Calculated properties

| crystal | system | functional | remark | result |
|---|---|---|---|---|
| monolayer MoS2, with one top S in 16 missing | etch step CCl4(g) → CCl3 (near the surface, with no covalent bond to it) + Cl (on 3 Mo) (CCl4 breaking its C-Cl bond), 1.40 nm² cell | HSE06-D3(BJ)//r2SCAN+rVV10 | not checked against measurements; the path was followed in a higher electronic state | ΔE from the separated reactants to the product -1.22 eV |
| reaction MoCp2* → Mo(cyclo[CCHCHCHCH])(Cp)* + H* on Mo(110) | - | optB88-vdW//rev-vdW-DF2 | this method puts whole depositions too far uphill | reaction energy with each species adsorbed separately -0.65 eV |